Calculated properties

Task: estimate the transition-state theory on ωB97M-V//r2SCAN+rVV10 result for the reaction C2H5* → H* + C2H4(g) (β-hydride elimination; the group's β H atom goes to the Si atom that bore the alkyl) at the two atoms of one dimer (Si-C2H5 and Si-H) on otherwise H-terminated Si(001)-(2×1) (2.36 nm² cell) (remark: not checked against measurements).
Answer: log10 of the rate constant in s⁻¹ at 400 °C -14.1, log10 of the rate constant in s⁻¹ at 600 °C -7.8, log10 of the rate constant in s⁻¹ at 800 °C -3.8 and log10 of the rate constant in s⁻¹ at 1000 °C -1.1